Calculated properties

| Crystal | Space group | Theory | Remark | ΔH_mix relative to HfO₂ (P21/c) and ZrO₂ (P21/c) [meV/atom] |
|---|---|---|---|---|
| ordered Hf₀.₅Zr₀.₅O₂ | #7 | r2SCAN | doubtful: it includes the strain energy of another functional's geometry | 1.364 |